1. a Ga dangling bond (backed by three N) with added O near the interface of SiO2 on the polar faces of GaN, 0.6 Å into the GaN from interface 1, the Ga face, (0001), of GaN against SiO2: TASK (remark: one site in one model; a lower structure may be missing; the passivant also bonds to other atoms; a nearby site is lower; a lower state of another sort isn't counted; the same calculation in HSE06 missed its lab check) ε(+1/-1) − E_VBM, GaN 0.22 eV
2. Ga vacancy near the interface of Al2O3 on GaN(0001), in GaN, 4.2 Å from interface 2 (GaN (0001̄), N face, against Al₂O₃), 4 N neighbours: TASK (remark: one site in one model; a metastable level in HSE06; the defect moves or rebonds away from this site; includes a wider rearrangement of the stack; not converged with the cell's size; a broken-symmetry spin state; the same calculation in HSE06 missed its lab check) ε(+2/+1) − E_VBM, GaN 0.23 eV